Calculated properties

Formula  Symmetry  System  Theory  Remark  Result
tetragonal germania  -  gold substituting for germanium (Au_{Ge}), in its lowest form at each charge  HSE  not checked against measurements  relaxation volume (charge +1, Fermi level at the valence band top) 5.5 Å³; relaxation volume (charge +1, Fermi level at the conduction band bottom) 14.0 Å³; slope of the formation energy with tensile biaxial strain in the (001) plane (charge +1, Fermi level at the valence band top) -63 meV/%; slope of the formation energy with tensile strain under uniaxial stress along [100] (charge +1, Fermi level at the valence band top) -17 meV/%
hexagonal La2O3  P-3m1  Ge on La's site next to N on O's site, in its lowest form at each charge  HSE  an unsure charge correction; not checked against measurements  relaxation volume (charge +3, Fermi level at the valence band top) 6.9 Å³; relaxation volume (charge +3, Fermi level at the conduction band bottom) 9.4 Å³
TiSi2  Cmcm  B migration by the interstitial mechanism, on the way B takes a site of Si and pushes that atom out, at the highest saddle for diffusion within the (010) plane, B next to 3 Si and 3 Ti, host Si displaced off the lattice sites  r²SCAN  rough, from a coarse k-mesh  relaxation volume 10.2 Å³
4H-silicon carbide  -  carbon–silicon divacancy (V_{C}–V_{Si}), in its lowest form at each charge  HSE  the spin is unsure; not checked against measurements  relaxation volume (charge 0) -1.4 Å³; slope of the formation energy with tensile biaxial strain in the (001) plane (charge 0) 10 meV/%; slope of the formation energy with tensile strain under uniaxial stress along [100] (charge 0, minimum over orientations) -24 meV/%; slope of the formation energy with tensile strain under uniaxial stress along [100] (charge 0, maximum over orientations) 59 meV/%
wurtzite GaN  P63mc  Ca on Ga's site next to a vacancy of N, in its lowest form at each charge  HSE  not checked against measurements  relaxation volume (charge +2, Fermi level at the valence band top) 15.0 Å³; relaxation volume (charge +2, Fermi level at the conduction band bottom) 27.2 Å³; slope of the formation energy with tensile biaxial strain in the (001) plane (charge +2, Fermi level at the valence band top) -371 meV/%; slope of the formation energy with tensile strain under uniaxial stress along [100] (charge +2, Fermi level at the valence band top, minimum over orientations) -133 meV/%; slope of the formation energy with tensile strain under uniaxial stress along [100] (charge +2, Fermi level at the valence band top, maximum over orientations) -122 meV/%
zinc-blende indium phosphide  F-43m  phosphorus-tin pair (P_{In}–Sn_{In}), in its lowest form at each charge  DD-r²SCAN  the pair may not be bound  relaxation volume (charge +3, Fermi level at the valence band top) -8.4 Å³; relaxation volume (charge +3, Fermi level at the conduction band bottom) 33.7 Å³; slope of the formation energy with tensile biaxial strain in the (001) plane (charge +3, Fermi level at the valence band top, minimum over orientations) 30 meV/%; slope of the formation energy with tensile biaxial strain in the (001) plane (charge +3, Fermi level at the valence band top, maximum over orientations) 41 meV/%; slope of the formation energy with tensile strain under uniaxial stress along [110] (charge +3, Fermi level at the valence band top, minimum over orientations) 15 meV/%; slope of the formation energy with tensile strain under uniaxial stress along [110] (charge +3, Fermi level at the valence band top, maximum over orientations) 22 meV/%
wurtzite BeO  P63mc  Ni on Be's site next to a vacancy of Be, in the lowest form on its migration path  HSE  a rival form or path lies close; not checked against measurements  relaxation volume (charge -2, Fermi level at the valence band top) 12.2 Å³; relaxation volume (charge -2, Fermi level at the conduction band bottom) -3.8 Å³
α-aluminum oxide  -  fluorine-zirconium pair (F_{O}–Zr_{Al}), in its lowest form at each charge  r²SCAN  not checked against measurements  relaxation volume (charge +1, Fermi level at the valence band top) 13.7 Å³; relaxation volume (charge +1, Fermi level at the conduction band bottom) 21.6 Å³
beta-Si3N4  P63/m  interstitial Fe, in its lowest form at each charge  r²SCAN  not checked against measurements  relaxation volume (charge 0) 1.5 Å³
zinc-blende gallium arsenide  -  selenium-vacancy pair (Se_{As}–V_{As}), in the lowest form on its migration path  r²SCAN  a rival form or path lies close; this method missed its lab check  relaxation volume (charge -2, Fermi level at the valence band top) -6.9 Å³; relaxation volume (charge -2, Fermi level at the conduction band bottom) -42.3 Å³
zinc-blende gallium phosphide  F-43m  interstitial molybdenum (Mo_{i}), in the lowest form on its migration path  HSE  not checked against measurements  relaxation volume (charge 0) 6.0 Å³
zircon-type hafnium silicate  -  aluminum-nitrogen pair (Al_{Si}–N_{O}), in its lowest form at each charge  HSE  not checked against measurements  relaxation volume (charge +3, Fermi level at the valence band top) 8.2 Å³; relaxation volume (charge +3, Fermi level at the conduction band bottom) 20.0 Å³
zinc-blende ZnSe  F-43m  selenium divacancy (V_{Se}–V_{Se}), in its lowest form at each charge  r²SCAN  the pair may not be bound; not checked against measurements  relaxation volume (charge +4, Fermi level at the valence band top) 56.2 Å³; relaxation volume (charge +4, Fermi level at the conduction band bottom) 98.3 Å³; slope of the formation energy with tensile biaxial strain in the (001) plane (charge +4, Fermi level at the valence band top, minimum over orientations) -191 meV/%; slope of the formation energy with tensile biaxial strain in the (001) plane (charge +4, Fermi level at the valence band top, maximum over orientations) -186 meV/%; slope of the formation energy with tensile strain under uniaxial stress along [110] (charge +4, Fermi level at the valence band top, minimum over orientations) -100 meV/%; slope of the formation energy with tensile strain under uniaxial stress along [110] (charge +4, Fermi level at the valence band top, maximum over orientations) -87 meV/%
diamond (carbon)  -  aluminum-sulfur pair (Al_{C}–S_{C}), in its lowest form at each charge  HSE  -  relaxation volume (charge -1, Fermi level at the valence band top) 18.7 Å³; relaxation volume (charge -1, Fermi level at the conduction band bottom) 17.9 Å³; slope of the formation energy with tensile biaxial strain in the (001) plane (charge -1, Fermi level at the valence band top, minimum over orientations) -1244 meV/%; slope of the formation energy with tensile biaxial strain in the (001) plane (charge -1, Fermi level at the valence band top, maximum over orientations) -830 meV/%; slope of the formation energy with tensile strain under uniaxial stress along [110] (charge -1, Fermi level at the valence band top, minimum over orientations) -916 meV/%; slope of the formation energy with tensile strain under uniaxial stress along [110] (charge -1, Fermi level at the valence band top, maximum over orientations) -315 meV/%
beta-gallium(III) oxide  C2/m  carbon-iron pair (C_{O}–Fe_{Ga}), in its lowest form at each charge  r²SCAN  not checked against measurements  relaxation volume (charge +1, Fermi level at the valence band top) 4.8 Å³; relaxation volume (charge +1, Fermi level at the conduction band bottom) 12.0 Å³
cubic zinc sulphide  -  sodium-vacancy pair (Na_{Zn}–V_{Zn}), in its lowest form at each charge  DD-r²SCAN  not checked against measurements  relaxation volume (charge -1, Fermi level at the valence band top) 3.4 Å³; relaxation volume (charge -1, Fermi level at the conduction band bottom) -6.5 Å³; slope of the formation energy with tensile biaxial strain in the (001) plane (charge -1, Fermi level at the valence band top, minimum over orientations) -64 meV/%; slope of the formation energy with tensile biaxial strain in the (001) plane (charge -1, Fermi level at the valence band top, maximum over orientations) 87 meV/%; slope of the formation energy with tensile strain under uniaxial stress along [110] (charge -1, Fermi level at the valence band top, minimum over orientations) -41 meV/%; slope of the formation energy with tensile strain under uniaxial stress along [110] (charge -1, Fermi level at the valence band top, maximum over orientations) 95 meV/%